Computed values

Compound & Space group & Method & Result & lab value \\
\hline
CsCr$_2$NS$_2$ & Pmm2 & DFT-PBE & computed E$_g$ (direct) 0.27 eV & - \\
Li2ZnSiSe4 & Pc & r2SCAN+rVV10 & computed electronic band gap 3.20 eV & - \\
Fe(OH)Cl & Cmc2$_1$ & r2SCAN+U+rVV10 & heat of formation -1.26 eV atom⁻¹ & - \\
HgCdO$_2$ & C2/m & DFT-r2SCAN & volumetric mass density 8.88 g/cc; E$_{compound}$ − E$_{competing}$ phases -23 meV per atom; cohesive energy (E$_{coh}$) 2.66 eV atom⁻¹ & - \\
SrBeGeO$_4$ & P6$_3$ & DFT-HSE06 & magnetic moment 0.00 Bohr magnetons per atom & - \\
NaCaNiH$_6$ & F-43m & DFT-r2SCAN & atomic volume 9.3 A^3/atom & - \\
CaBe$_2$As$_2$ & P-3m1 & r2SCAN+rVV10 & magnetic moment 0.00 Bohr magnetons per atom & - \\
Fe2Co4B3 & I4/mcm & DFT-r2SCAN & magnetic moment 1.13 Bohr magnetons per atom & - \\
K$_2$ZnTe$_2$ & P-4m2 & DFT-r2SCAN & atomic volume 33.3 A^3/atom & - \\
Ba$_2$HfSnO$_6$ & Fm-3m & r2SCANh & magnetic moment 0.00 Bohr magnetons per atom & - \\
GdAuSi & P6$_3$/mmc & DFT-r2SCAN & shear modulus 49 GPa; E 127 GPa & - \\
Cd$_2$FeOCl$_5$ & C2/m & r2SCAN+U & atomic volume 26.6 A^3/atom & - \\
LiB4F13 & P1 & evGW0 from PBE & smallest direct gap from eigenvalue self-consistent GW0 15.06 eV & - \\
Ca5SiAs2 & Ama2 & DFT-r2SCAN & heat of formation -1.05 eV atom⁻¹ & - \\
vacancy-ordered double perovskite rubidium hexachlorotellurate & - & r2SCAN+rVV10 & heat of formation -1.56 eV atom⁻¹ & formation enthalpy = -1237 kJ/mol (single crystal, 298 K) \\
Y$_2$Hf$_3$Os$_3$Ir$_2$ & P4mm & DFT-PBE & magnetic moment 0.00 Bohr magnetons per atom & - \\